At the HSE06 level, B8 AlP (at p = 2 GPa) shows a volume of 15.6 Å³/atom.

At the SevenNet-0 (machine-learned potential) level, monoclinic HfZr2PtS8 (C2/m) shows an incompressibility of 35 GPa.

At the r2SCAN level, monoclinic AlBiO3 (C2/m) shows a mean high-frequency relative permittivity of 4.939 and an isotropically averaged refractive index n(λ → ∞) of 2.222.

At the PBEsol level, cubic SrTeF6 (Fm-3m) shows a volume of 22.5 Å³/atom.

According to r2SCAN+rVV10, cubic Co4N (Pm-3m) has a volume of 10.1 Å³/atom.

At the HSE06 level, rhombohedral InAl4N2P3 (R3m) shows an enthalpy of formation of -0.56 eV atom⁻¹.

According to r2SCAN, scheelite-type YVO4 (I41/a) (+1% uniaxial strain along [001]) has a lowest optical phonon frequency at Γ (imaginary shown as negative) of 149.8 cm^-1, a mean high-frequency relative permittivity of 4.579, an isotropically averaged refractive index n(λ → ∞) of 2.140 and a birefringence Δn (ne − no) of -0.093. In the lab, unstrained YVO4 (tetragonal, I41/amd) shows a size of the birefringence of 0.23 (single crystal, at 589 nm). In the lab, unstrained YVO4 (zircon type, I41/amd) shows a refractive index of 1.98 (at 589 nm, synthetic).

At the r2SCAN level, Ni2Ge (P63/mmc) (+2% biaxial strain in the (0001) plane, other dimensions held) shows a density of states within about 0.2 eV of the Fermi energy of 0.609 states/eV per atom, an energy difference ΔE with respect to the unstrained lattice of 13.95 meV/atom and a mean in-plane normal stress in the tension-positive convention of 9.184 GPa.

According to SevenNet-l3i5 (machine-learned potential), TiMo5 (Cmmm) has a lowest optical phonon frequency at Γ (imaginary shown as negative) of 110.4 cm^-1.

At the DD-RSH-CAM level, rhombohedral LaGaO3 (R-3c) (-3% uniaxial strain along [0001], other dimensions held) shows a calculated minimum direct band gap of 6.866 eV. Experimentally, unstrained LaGaO3 (orthorhombic perovskite, Pnma) has a band gap of 4.4 eV.

At the r2SCAN+rVV10 level, hexagonal ScNiAl (P-62m) shows a calculated band-gap energy of 0.00 eV.

At the HSE06 level, tetragonal ordered BaSe0.5Te0.5 (P4/mmm) shows a calculated band-gap energy of 2.49 eV.

According to PBEsol+U, Al6WO12 (R-3) (remark: doubtful) has an average electron effective mass of 5.92 m₀.

At the r2SCAN level, orthorhombic CsKPdCl4 (Pmmm) ((001) plane strained biaxially by +3%, remaining dimensions unchanged) shows a nearest-neighbor distance averaged over all atoms of 2.652 Å, a distance from palladium to the closest atom in its first coordination shell of 2.325 Å and a longest Pd bond length in the first coordination shell of 2.325 Å.

According to PBEsol, tetragonal VRhGa (I4mm) has a volume of 13.4 Å³/atom.

At the r2SCAN-L level, tetragonal BaPtZn3 (I4mm) shows a volume of 21.7 Å³/atom.

At the PBEsol level, CdZnSn2Sb4 (I-4) (at 4.5 GPa) shows a volume of 30.0 Å³/atom.

According to HISS, La4PSbBi2 (P2/m) has a calculated band-gap energy of 0.00 eV.

According to LAK, tetragonal KNa2SbO4 (I-42m) has a volume of 16.1 Å³/atom.

At the PET-MAD-S 1.6 (machine-learned potential) level, Pb2MgS2Se (I4/mmm) shows an incompressibility of 50 GPa.

According to HSE06, orthorhombic Cs4Cu3Ag (Pmm2) has a calculated band-gap energy of 0.00 eV.

At the PET-MAD-S 1.6 (machine-learned potential) level, tetragonal W5Mo (P4/mmm) shows an enthalpy of formation of 0.00 eV atom⁻¹.

At the rMGGAC level, SrSb2SnO6 (R3) (+3% uniaxial strain along [0001]) shows a calculated band-gap energy of 3.68 eV.

At the PET-OMat-S+D3(BJ) (machine-learned potential) level, rhombohedral ordered Cd0.4Zn0.6S0.2Se0.8 (R3m) (-4.5% biaxial strain parallel to (11-20)) shows a lowest optical phonon frequency at Γ (imaginary shown as negative) of 21.39 cm^-1.